{"formula": "OsSbSe", "sg": "P21/c", "case": "F replacing Se", "xc": "DFT-HSE06", "(+/−) thermodynamic transition level above the valence band edge [eV]": 0.77, "(+/−) thermodynamic transition level below the conduction band edge [eV]": 1.02}
{"formula": "HfZrO4", "sg": "P-1", "case": "Al on Hf's site", "xc": "r2SCAN with HSE06 band edges", "PL FWHM (300 K, electron capture, initial charge 0) [eV]": 0.68}
{"formula": "zinc-blende CdSe", "sg": "F-43m", "case": "F on Se's site", "xc": "DD-RSH-CAM", "(+/0) thermodynamic transition level above the valence band edge [eV]": 2.00, "(+/0) thermodynamic transition level below the conduction band edge [eV]": 0.01}
{"formula": "Sc2Cr4Al3C3", "sg": "C2/c", "case": "(001) surface plane, Sc-terminated, with 2 Cr beneath", "xc": "DFT-r2SCAN", "workfunction [eV]": 3.61}
{"formula": "C3H10N2TeZn", "sg": "Pbcm", "case": "(100) surface plane, H-terminated, with CH2 beneath", "xc": "r2SCAN+rVV10", "scalar surface stress ½ Tr f (positive if tensile) [N/m]": 0.0}
{"formula": "H-LaBO3", "sg": "P21/m", "case": "(11-1) surface, ending in O over O and O, from the bulk band edges", "xc": "DFT-r2SCAN", "VBM depth below vacuum [eV]": 6.28}
{"formula": "bixbyite In2O3", "sg": "Ia-3", "case": "Hf on In's site next to a vacancy of In", "xc": "DFT-HSE06", "net magnetic moment of the defect with charge -2 [μB]": 0}
{"formula": "FeN2 (iron dinitride)", "sg": "Pnnm", "case": "(101) surface plane, N-terminated, with Fe beneath", "xc": "DFT-r2SCAN", "surface energy [J/m²]": 1.01}
{"formula": "BaY2NiO5", "sg": "Immm", "case": "(100) surface, ending in BaY2NiO5 over BaY2NiO5", "xc": "r2SCAN+U", "magnetic moment within the atomic spheres of the uppermost Ni atoms [μB]": 1.61}
{"formula": "GaN (gallium nitride)", "case": "defect pair of B replacing Ga and a Ga self-interstitial", "xc": "DFT-HSE06", "remark": "B_Ga–Ga_i(+3) has rearranged away from the named sites", "binding energy Eb (> 0 is attractive) for B_Ga^0 + Ga_i^3+ -> (B_Ga-Ga_i)^3+ [eV]": 3.31}
{"formula": "La5AuSe4", "sg": "Immm", "case": "(105) surface plane, La5AuSe4-terminated, with La5AuSe4 beneath", "xc": "r2SCAN+rVV10", "change in distance of the outermost La atoms from the slab midplane on relaxation [Å]": -0.13, "change in distance of the outermost Se atoms from the slab midplane on relaxation [Å]": 0.14, "change in distance of the outermost Au atoms from the slab midplane on relaxation [Å]": -0.10}
{"formula": "Zr2Ni2In", "sg": "P4/mbm", "case": "(100) surface plane, Zr-terminated, with Ni beneath", "xc": "DFT-r2SCAN", "workfunction [eV]": 3.68}
{"formula": "AgGaSiSe4", "sg": "I-4", "case": "Ga-on-Ag antisite, in the growth that favours it most", "xc": "r2SCAN+rVV10 with HSE06 band edges", "remark": "further charges may be stable", "formation energy at the VBM for charge state +2 [eV]": -1.05, "formation energy at the VBM for charge state +1 [eV]": 0.24, "formation energy at the VBM for charge state 0 [eV]": 1.69}
{"formula": "BiSbTe3", "sg": "P2/m", "case": "neutral Sb monovacancy, Sb-rich", "xc": "r2SCAN+rVV10", "ΔEf [eV]": 1.19}
{"formula": "In2Se2S", "sg": "I41md", "case": "N replacing Se", "xc": "r2SCAN+rVV10 with HSE06 band edges", "free-to-bound emission linewidth at 300 K (hole capture in charge state -1) [eV]": 0.42}
{"formula": "scheelite calcium tungstate", "case": "Li replacing Ca", "xc": "r2SCAN with HSE06 band edges", "remark": "further charges may be stable", "number of unpaired electrons per defect of charge 0": 1, "number of unpaired electrons per defect of charge -1": 0.00}
{"formula": "ordered SnTe0.75Se0.25", "sg": "Cmmm", "case": "(001) surface plane, terminated by a half-occupied layer of Sn2Te2, with Sn2TeSe beneath", "xc": "r2SCAN+rVV10", "change in distance of the outermost Sn atoms from the slab midplane on relaxation [Å]": -0.43, "change in distance of the outermost Te atoms from the slab midplane on relaxation [Å]": 0.02}
{"formula": "Fe3O2(BO3)", "sg": "P2/m", "xc": "r2SCAN+U", "magnetic moment per atom [μ_B/atom]": 0.00}
{"formula": "BN (boron nitride)", "sg": "F-43m", "case": "defect pair of O replacing N and a N monovacancy", "xc": "DFT-r2SCAN", "remark": "O_N–v_N can rearrange into a lower defect", "(2+/0) thermodynamic transition level above the valence band edge [eV]": 2.48}
{"formula": "ordered Ga0.875Al0.125P", "sg": "F-43m", "case": "Mg replacing Al, in the growth that favours it most", "xc": "r2SCAN with HSE06 band edges", "formation energy ΔEf with the Fermi level at the center of the bandgap [eV]": 0.48}
{"formula": "benitoite-type BaSi4O9", "case": "Si self-interstitial, in the growth that favours it most", "xc": "r2SCAN with HSE06 band edges", "formation energy ΔEf with the Fermi level at the center of the bandgap [eV]": 3.99}
{"formula": "BaO (barium oxide)", "sg": "P63/mmc", "case": "(11-20) surface plane, BaO-terminated, with BaO beneath, from the bulk band edges", "observed": "BaO (Fm-3m): electron affinity = 1.3 eV", "xc": "r2SCAN+rVV10", "EA [eV]": 0.46}
{"formula": "ordered ZnTe0.125Se0.875", "sg": "F-43m", "case": "Te-on-Se antisite, site 4b at 0.5 0.5 0.5, in the growth that favours it most", "xc": "r2SCAN with HSE06 band edges", "formation energy ΔEf with the Fermi level at the center of the bandgap [eV]": 0.08}
{"formula": "CaSc2O4 (calcium scandate)", "sg": "Fd-3m", "case": "small hole polaron", "xc": "DFT-r2SCAN", "E_trap [eV]": 0.47, "level energy relative to the VBM (E − E_VBM) [eV]": 1.62, "energy cost of the lattice distortion [eV]": 1.15}
{"formula": "InAsSe3", "sg": "Cmc21", "case": "Sn on In's site", "xc": "r2SCAN+rVV10 with HSE06 band edges", "remark": "further charges may be stable", "0–0 transition energy for hole capture starting from charge state -1 [eV]": 0.80, "reorganisation energy λ for hole capture by a centre of charge -1 [eV]": 0.26, "mean energy of the phonons coupled to hole capture by a centre of charge -1 [meV]": 17, "HR factor S, lower limit (h⁺ capture, charge state -1)": 15.7, "classical hole capture barrier (q = -1) [eV]": 0.27, "PL peak position for radiative hole capture by the -1 charge state [eV]": 0.53}
{"formula": "monoclinic HfO2", "sg": "P21/c", "case": "Lu on Hf's site next to interstitial F", "xc": "DFT-HSE06", "remark": "Lu_Hf–F_i(0) can rearrange into a lower defect; the host may rearrange around Lu_Hf–F_i(0); Lu_Hf–F_i can rearrange into a lower defect; F_i(+1) can rearrange into a lower defect; F_i can rearrange into a lower defect", "binding energy Eb (> 0 is attractive) for Lu_Hf^- + F_i^+ -> (Lu_Hf-F_i)^0 [eV]": 0.80}
{"formula": "Hf0.5Zr0.5SiO4", "sg": "I41/amd", "case": "disordered solid solution", "xc": "DFT-r2SCAN", "E_form [eV per atom]": -3.44}
{"formula": "CoC2O4·2H2O", "sg": "C2/c", "case": "(001) surface plane, terminated by 2 O, with CH2, pattern: 1 of 2 that end so beneath", "xc": "r2SCAN+U+rVV10", "calculated forbidden gap width at the crystal surface [eV]": 3.03}
{"formula": "BiInSe3", "sg": "R3m", "case": "Pb replacing Bi", "xc": "r2SCAN+rVV10 with HSE06 band edges", "(0/−) thermodynamic transition level above the valence band edge [eV]": 0.01, "(0/−) thermodynamic transition level below the conduction band edge [eV]": 1.21}
{"formula": "Tm3B5O12", "sg": "Pmna", "case": "Zr on Tm's site, site 4e at 0.13 0 0", "xc": "r2SCAN with HSE06 band edges", "free-to-bound emission linewidth at 300 K (hole capture in charge state 0) [eV]": 0.73}
{"formula": "α-magnesium pyrovanadate", "sg": "P21/c", "case": "Pm replacing Mg, site 4e at 0.31 0.11 0.18", "xc": "r2SCAN with HSE06 band edges", "remark": "further charges may be stable", "0–0 transition energy for hole capture starting from charge state 0 [eV]": 3.71, "reorganisation energy λ for hole capture by a centre of charge 0 [eV]": 0.40, "mean energy of the phonons coupled to hole capture by a centre of charge 0 [meV]": 89, "HR factor S, lower limit (h⁺ capture, charge state 0)": 4.5, "classical hole capture barrier (q = 0) [eV]": 6.87, "PL peak position for radiative hole capture by the 0 charge state [eV]": 3.31}
{"formula": "LiH", "sg": "Fm-3m", "case": "Ca on Li's site, in the growth that favours it most", "xc": "r2SCAN with HSE06 band edges", "remark": "further charges may be stable", "formation energy at the VBM for charge state +1 [eV]": -1.56, "formation energy at the VBM for charge state 0 [eV]": 2.32}